{"formula": "oxygen vacancy near the a-HfO2/a-InGa3Zn2O8 interface", "case": "1.7 Å from interface 2 in a-InGa3Zn2O8, coordinated by 2 Ga, 1 In and 1 Zn", "xc": "r2SCAN", "remark": "one site in one model; one charge is only metastable; the glass itself may hold the carrier; a nearby site is lower; a lower state of another sort isn't counted; includes a wider rearrangement of the stack; not converged with the cell's size; a lower structure may be missing; the same calculation in HSE06 missed its lab check", "thermodynamic transition level ε(+2/0) relative to the valence band maximum of amorphous InGa3Zn2O8 [eV]": 1.94}
{"formula": "an O vacancy with added NH near the interface of amorphous Al2O3 on amorphous InGa3Zn2O8", "case": "0.7 Å into the amorphous Al2O3 from interface 1", "xc": "TASK", "remark": "one site in one model; the glass itself may hold the carrier; includes a wider rearrangement of the stack; the same calculation in HSE06 missed its lab check", "thermodynamic transition level ε(+2/0) relative to the valence band maximum of amorphous InGa3Zn2O8 [eV]": 0.31}